crystal & symmetry & method & shear modulus μ [GPa] & elastic modulus (E) [GPa] & Poisson ratio & calculated density [g/cm3] & bulk modulus [GPa] & universal elastic anisotropy (A$_U$) \\
\hline
tetragonal Zr$_5$Au$_3$ & P4/mmm, No. 123 & r²SCAN & 39.0 & 106 & 0.36 & 10.4 & 129 & 1.5 \\